Computed values

| Formula | System | Method | Shortest C–Se bond length, q = +2 [Å] | Shortest C–Se bond length, q = +1 [Å] | Shortest C–Se bond length, q = 0 [Å] | Shortest C–Se bond length, q = -2 [Å] |
|---|---|---|---|---|---|---|
| B1 PbSe | C interstitial | DD-RSH-CAM | 1.98 | 1.80 | 1.83 | 1.91 |